First-principles data

| formula | symmetry | system | theory | remark | formation energy [eV] |
|---|---|---|---|---|---|
| cubic TaVRuAl | F-43m, cubic | neutral antisite vanadium on the ruthenium sublattice, pure-element reservoirs, 32-atom supercell | r²SCAN | doubtful | 1.1 |
| cubic Fe7Rh | Im-3m, cubic | neutral iron vacancy (VFe) (next to 6 Fe and 2 Rh), 32-atom supercell, Rh-rich conditions | OFR2 | doubtful: it includes the strain energy of another functional's geometry | 2.3 |
| cubic SrTiO3 | Pm-3m | neutral Ti-on-Sr antisite, 40-atom cell, from the pure elements | GGA-PBEsol | doubtful: the cell's symmetry or starting geometry may have kept it from a lower structure | 5.0 |
| In6P2AsSb3 | Pm | neutral Sb-on-In antisite (site 1 of 6), 24-atom cell, from the pure elements | PET-OMat-S (machine-learned potential) | - | 1.1 |
| monoclinic InGa3As2Sb2 | C2, monoclinic | neutral antisite indium on the arsenic sublattice (InAs), pure-element reservoirs, 32-atom supercell | r²SCAN | doubtful | 1.9 |
| monoclinic Sn3Ge5Se2Te6 | Cm, monoclinic | neutral tin vacancy (VSn) (site 3 of 3), pure-element reservoirs, 48-atom supercell | r2SCAN+SOC | doubtful: it includes the strain energy of another functional's geometry | 0.6 |
| orthorhombic W5Mo3 | Pmm2, orthorhombic | neutral tungsten vacancy (VW) (site 1 of 5), 32-atom supercell, W-rich conditions | optB88-vdW | doubtful: it includes the strain energy of another functional's geometry | 3.0 |
| C40 niobium digermanide | - | neutral antisite germanium on the niobium sublattice (GeNb), 27-atom supercell, Ge-rich conditions | r2SCAN+D3(BJ)-ATM | - | 3.1 |